{"formula": "MnLaSbO₆", "sg": "P312", "case": "(11-20) surface, slab thickness = 7.7 Å", "xc": "TASK", "ionization potential [eV]": 6.17}
{"formula": "Zn₃Mg₄", "sg": "R-3", "case": "Cu substitutional on Mg (next to 8 Mg and 6 Zn), 1 out of 16", "xc": "r²SCAN", "substitution energy [eV]": -0.28}
{"formula": "ScCu2Si", "sg": "Cmcm", "xc": "r²SCAN", "lattice constant a [Å]": 3.845, "lattice constant b [Å]": 9.475, "lattice constant c [Å]": 6.362, "density [g/cm³]": 5.735, "mean distance to the nearest neighbour [Å]": 2.488, "shortest distance between two atoms [Å]": 2.410}
{"formula": "In₂Pd₄LaSr₉", "sg": "C2/m", "case": "far configuration", "xc": "r²SCAN+SOC", "remark": "doubtful: it includes the strain energy of another functional's geometry", "interaction energy of the pair (negative for attraction) [eV]": 0.071}
{"formula": "Co₂RuMgC", "sg": "P4/mmm", "case": "neutral Mg antisite on the Co site, 30-atom supercell, elemental reference states", "xc": "HSE06", "remark": "doubtful: it includes the strain energy of another functional's geometry", "formation energy [eV]": 1.63}
{"formula": "Ag₂Au₅Pd₂", "sg": "C2/m", "case": "(001) surface, slab thickness = 8.1 Å", "xc": "SCAN+rVV10", "remark": "doubtful", "density of states within about 0.2 eV of the Fermi level [states/eV per atom]": 0.258}
{"formula": "CuCsSe", "sg": "Cmcm", "xc": "r²SCAN", "lattice constant a [Å]": 5.537, "lattice constant b [Å]": 15.48, "lattice constant c [Å]": 5.146}
{"formula": "WNb₅", "sg": "Cmmm", "case": "neutral W antisite on the Nb site (next to 8 Nb), Nb-rich case, periodic cell with 24 atoms", "xc": "HSE06", "remark": "doubtful: it includes the strain energy of another functional's geometry", "formation energy [eV]": 0.02}
{"formula": "NbTiO₄", "sg": "I4₁md", "case": "(110) surface, slab thickness = 7.1 Å", "xc": "SevenNet-l3i5 (machine-learned potential)", "surface energy [J/m2]": 0.79}
{"formula": "Zn₂Pd₅Mg", "sg": "I4/mmm", "case": "(100) surface, slab thickness = 6.1 Å", "xc": "PET-OMAD-S (machine-learned potential)", "surface energy [J/m2]": 1.55}
{"formula": "Ru₅Si₃", "sg": "P6₃/mcm", "xc": "HSE06", "density of states within about 0.4 eV of the Fermi level [states/eV per atom]": 0.443}
{"formula": "PdNb", "sg": "C2/m", "case": "(100) surface, slab thickness = 9.1 Å", "xc": "r²SCAN", "surface energy [J/m2]": 1.96}
{"formula": "AgNaTeI₆", "sg": "R3", "xc": "r²SCAN+D3(BJ)", "remark": "doubtful", "electron effective mass [m_e]": 2.60}
{"formula": "Mo₂WSe₂Te₄", "sg": "P3m1", "case": "S substitutional on Te (site 2 of 4), 1 out of 28", "xc": "optB88-vdW", "remark": "doubtful: it includes the strain energy of another functional's geometry", "substitution energy [eV]": -1.27}
{"formula": "MgCdIr2Rh2Al2", "sg": "P-4m2", "xc": "r²SCAN", "energy of mixing from MgIrRhAl and CdIrRhAl in the F-43m structure [meV/atom]": 2.122}
{"formula": "Ti₅Te₄", "sg": "I4/m", "xc": "PET-OMat-S (machine-learned potential)", "formation energy [eV/atom]": -0.69}